First-principles data

tetragonal Ag2AlBS4 (space group I-4, tetragonal) by HSE06 → theoretical least direct gap 3.42 eV
(001) monoclinic ScSbS3 surface (space group P2_1/m, monoclinic) by r2SCAN → ionization energy 5.8 eV
KTl3Se2 (space group C2/m) by HSE06 → theoretical least direct gap 1.57 eV, theoretical band gap with spin-orbit coupling 0.74 eV, density 6.50 g/cm³, energy above competing phases 26 meV/atom
Nd2Zn2Ga3 (space group Cmcm) by r2SCAN → volume 21 Å³ per atom
NaFeAlH6 (space group P312) by r2SCAN+rVV10 → density 2.37 g/cm³, energy above competing phases -48 meV/atom, cohesive energy 2.86 eV/atom
orthorhombic lead antimonate (space group Ima2, orthorhombic) by r2SCANh (remark: without LO-TO splitting) → highest zone-center phonon 780 cm⁻¹
tetragonal lithium tellurate (space group P4_122, tetragonal) by r2SCAN → density 4.51 g/cm³, energy above competing phases -51 meV/atom, cohesive energy 4.08 eV/atom; vs measured: density 4.48 g/cm³ (tetragonal, distorted inverse spinel, measured density)
monoclinic Ca2Zr3O8 (space group C2/m, monoclinic) by an optimally tuned hybrid with spin-orbit coupling → theoretical band gap 6.3 eV
hexagonal yttrium indium oxide (space group P6_3cm, hexagonal), temperature: 300, carriers: electrons, doping: 19 by r2SCAN → mobility of electrons at 300 K by AMSET along the second-best axis 109 cm²/(V s), share of polar phonons in the pure crystal's scattering of electrons at 300 K 99 %, rate at which polar phonons scatter electrons in the pure crystal at 300 K 39.6 per ps, mobility with 10¹⁹ electrons per cm³ at 300 K by AMSET 93 cm²/(V s), conductivity with 10¹⁹ electrons per cm³ at 300 K by AMSET 149 S/cm, peak power factor with electrons at 300 K by AMSET along the best axis 3.7 μW/(cm K²)
CaZn2P2 (space group P-3m1) by r2SCAN+rVV10 → density 4.11 g/cm³, energy above competing phases -105 meV/atom, cohesive energy 3.38 eV/atom
Ag4Mn3O8 (space group R32) by r2SCAN → density 6.86 g/cm³, energy above competing phases -29 meV/atom, cohesive energy 4.22 eV/atom
tetragonal ordered Ba0.8Sr0.2O (space group I4/m, tetragonal) by HSE06 → theoretical least direct gap 3.47 eV, theoretical band gap with spin-orbit coupling 3.43 eV, density 5.85 g/cm³, energy above competing phases 14 meV/atom
tetragonal zinc thiogallate (space group P-42m, tetragonal) by r2SCAN → electronic permittivity 5.55, lowest optical vibration at Γ 99 cm⁻¹, highest vibration at Γ, with the longitudinal shift 391 cm⁻¹, mean frequency of the polar vibrations 205 cm⁻¹
monoclinic Li2NiMnTi2O8 (space group C2/m, monoclinic) by Boltzmann equation in r2SCAN+U → share of the lattice thermal conductivity that is tunnelling between modes at 300 K by the Boltzmann equation in r2SCAN+U 8.00 %, mean width of the phonons, as a share of their frequency, at 300 K by the Boltzmann equation in r2SCAN+U 3.40 %
monoclinic YRuO4 (space group P2_1/c, monoclinic) by r2SCAN → density 5.88 g/cm³, energy above competing phases -33 meV/atom, cohesive energy 5.93 eV/atom
tetragonal tribarium silicate (space group I4/mcm, tetragonal) by an independent-particle absorption spectrum (r2SCAN, shifted to HSE06's gap) → theoretical height of the onset of absorption above the band gap 0.54 eV, birefringence at 589 nm 0.010, refractive index at 589 nm 1.87
tetragonal CuBe2AlTe4 (space group I-42m, tetragonal) by perturbation theory (r2SCAN) → electronic permittivity, as AMSET was given it 7.7
(01-12) rhombohedral ScNbNi2Pb2 surface (space group R3m, rhombohedral), treated as non-magnetic by r2SCAN → surface energy 1.6 J/m²
rhombohedral Pt2Se3 (space group R-3m, rhombohedral) by Boltzmann equation in the hybrid HSE06+D3 (remark: without scattering by electrons; metallic, and in good metals electrons carry most of the heat; the lattice part leaves out scattering by electrons, so may be too high) → ratio of the best direction's lattice thermal conductivity to the worst's at 300 K by the Boltzmann equation in HSE06 11.14, lattice thermal conductivity in its worst direction at 300 K by the Boltzmann equation in HSE06 2.68 W/(m K), mean lattice thermal conductivity at 300 K by the Boltzmann equation in HSE06 20.77 W/(m K), mean lattice thermal conductivity in HSE06 at 300 K in grains of 50 nm 8.8 W/(m K)
monoclinic Sc5GeSe5 (space group C2/m, monoclinic) by phonons alone in r2SCAN, at 300 K → mean free path of electrons at 300 K in r2SCAN, with any correction for spin-orbit coupling 12.2 nm, phonon-limited resistivity at 300 K in r2SCAN, with any correction for spin-orbit coupling 28.40 μΩ cm
triclinic Li2Mn3(BO3)3 (space group P1, triclinic) by r2SCAN+U → shear modulus 31 GPa, Young's modulus 83 GPa
Y2SnSe (space group I41/amd) by Boltzmann equation in the hybrid HSE06 → share of the lattice thermal conductivity that is tunnelling between modes at 300 K by the Boltzmann equation in HSE06 2.46 %, mean width of the phonons, as a share of their frequency, at 300 K by the Boltzmann equation in HSE06 0.79 %
tetragonal ScMgMo (space group P4/nmm, tetragonal) by r2SCAN with the coupling to phonons → Sommerfeld coefficient γ in r2SCAN, with any correction for spin-orbit coupling 6.15 mJ/(mol K²)
(201) aeschynite-type calcium metatantalate surface by r2SCAN → surface energy 1.0 J/m²
trigonal Ga2Al4O9 (space group P-3c1, trigonal) by r2SCANh → electronic permittivity 3.26, lowest optical vibration at Γ 120 cm⁻¹, highest vibration at Γ, with the longitudinal shift 858 cm⁻¹
tetragonal HgBeSe2 (space group I-42d, tetragonal) by r2SCAN → least direct gap in r2SCAN, from whose bands the model starts 1.41 eV
orthorhombic Mg2PN3 (space group Cmc2_1, orthorhombic) by r2SCAN → density 3.12 g/cm³, energy above competing phases -244 meV/atom, cohesive energy 4.65 eV/atom
IrBi3 (space group Im-3) by r2SCAN → formation energy -0.1 eV per atom
cubic Zr3GeO8 (space group P-43m, cubic) by r2SCAN, from the elastic constants → longitudinal sound speed of a polycrystal 7.81 km/s, shear sound speed of a polycrystal 4.05 km/s, Debye temperature from the elastic constants 609 K
tetragonal Ga4GeAs2Te (space group I-42m, tetragonal) by r2SCAN+rVV10 → formation energy -0.3 eV per atom
(100) orthorhombic BaMg5Au3 surface (space group Cmcm, orthorhombic) by r2SCAN → surface energy 0.8 J/m²
tetragonal Cu3AsSe4 (space group I-42m, tetragonal) by r2SCAN (remark: without scattering by electrons) → lattice thermal conductivity along a at 300 K by the Boltzmann equation in r2SCAN 4.50 W/(m K), lattice thermal conductivity along b at 300 K by the Boltzmann equation in r2SCAN 4.50 W/(m K), lattice thermal conductivity along c at 300 K by the Boltzmann equation in r2SCAN 3.64 W/(m K), mean lattice thermal conductivity with one isotope of each element at 300 K by the Boltzmann equation in r2SCAN 4.24 W/(m K), lattice thermal conductivity in its best direction at 300 K by the Boltzmann equation in r2SCAN 4.50 W/(m K); vs measured: thermal conductivity 1.9 W/(m K) (300 K)